{"compound": "K₂BaTa₂O₇", "space_group": "I4/mmm", "method": "DFT (r2SCAN)", "formation energy per atom [eV atom⁻¹]": -2.99}
{"compound": "Na₄BaSb₂", "space_group": "R3̄m", "method": "r2SCAN+rVV10", "formation energy per atom [eV atom⁻¹]": -0.76}